{"compound": "amorphous SiO₂ with 4.1×10¹⁴ OH/cm²", "system": "reaction [C2H2N3]* + MoO2Cl2 → Cl* + [C2H2N3]MoO2Cl at a full inhibitor layer of 1,2,4-triazole (bound by triazole + OH* → C2H2N3* + H2O; 3.4 per nm²), 1.45 nm² cell", "method": "r2SCAN+rVV10", "remark": "not checked against measurements; from a constrained structure, not a true saddle; one patch of a glass that a learned potential made; the slab has a lower form", "TS energy relative to separated reactants [eV]": 0.68, "ΔE‡ (from the adsorbed state) [eV]": 1.76}